Calculated properties

At the r2SCAN+rVV10 level, the removal of one surface atom as CH(g) on diamond(100)-(2×1), with one H on each dimer atom, after adsorbing 2.0 O per nm² (1.01 nm² cell) (remark: not checked against measurements; a rebuilt layer, which a real surface needn't reach; an upper bound) shows a lowest removal energy found among the sites, with any ligands supplied by the surface of 8.41 eV.
At the RPBE//r2SCAN+rVV10 level, the removal of one surface atom as H2O(g) on hydroxylated MgO (111) facet (initially 13.1 bridging OH/nm²) at a surface uptake of 2.2 HCl/nm² (0.92 nm² cell) (remark: not checked against measurements; an upper bound) shows a lowest removal energy found among the sites, with any ligands supplied by the surface of 0.56 eV.
According to r2SCAN+rVV10, the removal of one surface atom as SiBr4(g) on 4H-SiC(000-1), with one H on each top C atom, after replacing 6.1 H per nm² by Br (0.98 nm² cell) (remark: not checked against measurements; an upper bound; on the hexagonally stacked one of this polytype's two terraces) has a lowest removal energy found among the sites, with any ligands supplied by the surface of 4.05 eV.
According to RPBE//r2SCAN+rVV10, the removal of one surface atom as GeF2(g) on germanium (111), monolayer hydrogen-terminated (one H per top Ge atom), after 2.4 H per nm² are replaced by fluorine (1.25 nm² cell) (remark: not checked against measurements; an upper bound) has a lowest removal energy found among the sites, with any ligands supplied by the surface of 2.59 eV.
According to RPBE//r2SCAN+rVV10, the removal of one surface atom as H2O(g) on initially clean anatase TiO2(001) after adsorption of 1.6 HCl/nm² (1.28 nm² cell) (remark: not checked against measurements; a rebuilt layer, which a real surface needn't reach; an upper bound; the starting surface has a lower form) has a lowest removal energy found among the sites, with any ligands supplied by the surface of 1.58 eV.
According to r2SCAN+rVV10, the removal of one surface atom as InBr2(g) on Br-adsorbed InP(110) (θ = 10.9 Br/nm², initially adsorbate-free surface) (1.47 nm² cell) (remark: not checked against measurements; a rebuilt layer, which a real surface needn't reach; an upper bound) has a lowest removal energy found among the sites, with any ligands supplied by the surface of 2.75 eV.
According to r2SCAN+rVV10, the removal of one surface atom as Ge(g) on Si0.5Ge0.5(100) with the buckled-dimer p(2×2) reconstruction, originally bare, with an adsorbed O density of 19.6 atoms nm⁻² (1.23 nm² cell) (remark: not checked against measurements; a rebuilt layer, which a real surface needn't reach; an upper bound; one random arrangement of the alloy) has a lowest removal energy found among the sites, with any ligands supplied by the surface of 4.10 eV.
According to HSE06//r2SCAN+rVV10, the removal of one surface atom as NH3(g) on GaN(10-10), with one NH2 on each top Ga and one H on each top N, after adsorbing 6.1 HF per nm² (0.99 nm² cell) (remark: not checked against measurements; an upper bound) has a lowest removal energy found among the sites, with any ligands supplied by the surface of 0.41 eV.
According to r2SCAN+rVV10, the removal of one surface atom as NF3(g) on formerly bare c-TaN(100) after exchanging 2.6 N per nm² for F at 3 F per N (0.77 nm² cell) (remark: not checked against measurements; an upper bound; r2SCAN+rVV10's magnetism here may be an artefact; the starting surface has a lower form) has a lowest removal energy found among the sites, with any ligands supplied by the surface of 14.47 eV.
At the RPBE//r2SCAN+rVV10 level, the removal of one surface atom as H2O(g) on α-quartz SiO2(10-10) with 7.6 vicinal silanols per nm², after adsorbing 6.1 HF per nm² (1.31 nm² cell) (remark: not checked against measurements; an upper bound) shows a lowest removal energy found among the sites, with any ligands supplied by the surface of 0.36 eV.
At the HSE06//r2SCAN+rVV10 level, the removal of one surface atom as H2O(g) on hydroxylated α-Al2O3(1-102), with 4.1 terminal OH and 4.1 bridging OH per nm², after adsorbing 0.8 HF per nm² (1.22 nm² cell) (remark: not checked against measurements; an upper bound; the starting surface has a lower form) shows a lowest removal energy found among the sites, with any ligands supplied by the surface of 1.54 eV.
At the RPBE//r2SCAN+rVV10 level, the removal of one surface atom as Ru(g) on initially bare Ru(10-10), after adsorbing 6.5 H per nm² (0.92 nm² cell) (remark: not checked against measurements; an upper bound; its electronic state is in doubt; r2SCAN+rVV10's magnetism here may be an artefact) shows a lowest removal energy found among the sites, with any ligands supplied by the surface of 6.96 eV.
According to RPBE//r2SCAN+rVV10, the removal of one surface atom as SiI2(g) on silicon (110), monolayer hydrogen-terminated (one H per top Si atom), after 4.8 H per nm² are replaced by iodine (1.25 nm² cell) (remark: not checked against measurements; an upper bound) has a lowest removal energy found among the sites, with any ligands supplied by the surface of 2.60 eV.
At the rev-vdW-DF2//r2SCAN+rVV10 level, the removal of one surface atom as Rh(g) on initially bare Rh(111), after adsorbing 5.4 F per nm² (0.75 nm² cell) (remark: not checked against measurements; an upper bound; r2SCAN+rVV10's magnetism here may be an artefact) shows a lowest removal energy found among the sites, with any ligands supplied by the surface of 6.56 eV.
At the r2SCAN+rVV10 level, the removal of one surface atom as H2O(g) on initially bare rutile GeO2(110), after adsorbing 2.8 HF per nm² (1.07 nm² cell) (remark: not checked against measurements; an upper bound; sensitive to the slab's thickness) shows a lowest removal energy found among the sites, with any ligands supplied by the surface of 3.50 eV.
According to r2SCAN+rVV10, the removal of one surface atom as SrF2(g) on bare tetragonal SrTiO3(001), SrO-ended, after 9.9 O per nm² were each replaced by 2 F (1.21 nm² cell) (remark: not checked against measurements; a rebuilt layer, which a real surface needn't reach; an upper bound) has a lowest removal energy found among the sites, with any ligands supplied by the surface of 4.87 eV.
According to RPBE//r2SCAN+rVV10, the removal of one surface atom as SiO(g) on initially bare NiSi(010), in the setting Pnma, whose b is the shortest axis, after adsorbing 3.5 O per nm² (1.13 nm² cell) (remark: not checked against measurements; a rebuilt layer, which a real surface needn't reach; an upper bound; the starting surface has a lower form) has a lowest removal energy found among the sites, with any ligands supplied by the surface of 3.45 eV.
According to RPBE//r2SCAN+rVV10, the removal of one surface atom as Co(g) on initially bare Si-Co-Si-trilayer-terminated CoSi2(111) after adsorption of 12.8 Cl per nm² (1.10 nm² cell) (remark: not checked against measurements; a rebuilt layer, which a real surface needn't reach; an upper bound) has a lowest removal energy found among the sites, with any ligands supplied by the surface of 5.58 eV.
According to RPBE//r2SCAN+rVV10, the removal of one surface atom as Ir(g) on initially clean Ir(100) after adsorption of 0.9 O atoms per nm² (1.18 nm² cell) (remark: not checked against measurements; an upper bound) has a lowest removal energy found among the sites, with any ligands supplied by the surface of 7.27 eV.
At the r2SCAN+rVV10 level, the removal of one surface atom as NH3(g) on initially bare β-Si3N4(10-10), after adsorbing 13.6 H per nm² (1.32 nm² cell) (remark: not checked against measurements; a rebuilt layer, which a real surface needn't reach; an upper bound) shows a lowest removal energy found among the sites, with any ligands supplied by the surface of 0.39 eV.
According to RPBE//r2SCAN+rVV10, the removal of one surface atom as H2O(g) on clean hexagonal La2O3(0001) after uptake of 3.3 HBr/nm² (1.20 nm² cell) (remark: not checked against measurements; a rebuilt layer, which a real surface needn't reach; an upper bound) has a lowest removal energy found among the sites, with any ligands supplied by the surface of 2.14 eV.
According to RPBE//r2SCAN+rVV10, the removal of one surface atom as Ag(g) on initially bare Ag(111), after adsorbing 13.9 Br per nm² (0.86 nm² cell) (remark: not checked against measurements; a rebuilt layer, which a real surface needn't reach; an upper bound) has a lowest removal energy found among the sites, with any ligands supplied by the surface of 2.26 eV.
At the rev-vdW-DF2//r2SCAN+rVV10 level, the removal of one surface atom as Au(g) on initially bare Au(111), after adsorbing 27.5 O per nm² (0.87 nm² cell) (remark: not checked against measurements; a rebuilt layer, which a real surface needn't reach; an upper bound) shows a lowest removal energy found among the sites, with any ligands supplied by the surface of 4.03 eV.
At the RPBE//r2SCAN+rVV10 level, the removal of one surface atom as WO2Cl2(g) on W(110) with 7.1 Cl atoms per nm² coadsorbed with a pre-existing (2×1) half monolayer of O in three-fold hollow sites (1.13 nm² cell) (remark: not checked against measurements; a rebuilt layer, which a real surface needn't reach; an upper bound) shows a lowest removal energy found among the sites, with any ligands supplied by the surface of 0.41 eV.